DFT results

RPBE//rev-vdW-DF2 predicts that the reaction MoO2Cl2(g) + 9 SiH2I2(g) → MoSi2(s) + 2 SiI3OH(g) + 4 SiHI3(g) + SiCl2(g) + 6 H2(g) (remark: this method missed its lab check, putting depositions too far uphill) has an E_elec(products) − E_elec(reactants) of -1.76 eV, a thermodynamic driving force as ΔG of reaction at 200 °C, each gas at 1 bar of -2.92 eV, a thermodynamic driving force as ΔG of reaction at 300 °C, each gas at 1 bar of -3.16 eV and a thermodynamic driving force as ΔG of reaction at 400 °C, each gas at 1 bar of -3.42 eV.

r2SCAN+rVV10//rev-vdW-DF2 gives Ru deposition via RuF5(g) + 5/6 Al(CH3)3(g) → Ru(s) + 5/6 AlF3(g) + 5/2 CH3F(g) (remark: this method missed its lab check, putting depositions too far uphill) an E_elec(products) − E_elec(reactants) of -6.02 eV, a thermodynamic driving force as ΔG of reaction at 200 °C, each gas at 1 bar of -6.59 eV, a thermodynamic driving force as ΔG of reaction at 300 °C, each gas at 1 bar of -6.72 eV and a thermodynamic driving force as ΔG of reaction at 400 °C, each gas at 1 bar of -6.84 eV.